amorphous SiO₂ film surface with an areal OH density of 4.1/nm², MoO2Cl2 adsorbed on a full inhibitor layer of HCOOH (bound by HCOOH + OH* → CHO2* + H2O; 4.1 per nm²), less one molecule per cell,, 1.45 nm² of surface per supercell by transition-state theory on optB88-vdW//r2SCAN+rVV10 (remark: not checked against measurements; one patch of a glass that a learned potential made; the slab has a lower form; with estimated vibrations) → molecular desorption activation energy from the local Arrhenius slope at 400 °C 1.06 eV, base-10 logarithm of the rate constant for desorption of the intact molecule in s⁻¹ at 250 °C 7.8, base-10 logarithm of the rate constant for desorption of the intact molecule in s⁻¹ at 400 °C 10.1, base-10 logarithm of the rate constant for desorption of the intact molecule in s⁻¹ at 550 °C 11.5